First-principles data

crystal & symmetry & theory & calculated energy gap [eV] \\
\hline
AgAlTe$_{4}$Zn$_{2}$ & I$\bar{4}$2m, No. 121 & r²SCAN & 1.58 \\
LiLu$_{2}$NbO$_{6}$ & P2$_{1}$/c, No. 14 & HSE & 5.25 \\